crystal, symmetry, method, modulus of rigidity (Hill average) [GPa], E_VRH [GPa], C11 [GPa], C12 [GPa], C13 [GPa], C33 [GPa]
hexagonal potassium bifluoride, "P6₃/mmc, no. 194", SevenNet-0 (machine-learned potential), 4.41, 12.26, 22.87, 12.12, 16.69, 43.14